Simulation summary

[LDA] TaN (P-62m), Ag substituting for Ta (3-fold site), 1 in 18 (remark: doubtful: it includes the strain energy of another functional's geometry): substitution energy = 4.93 eV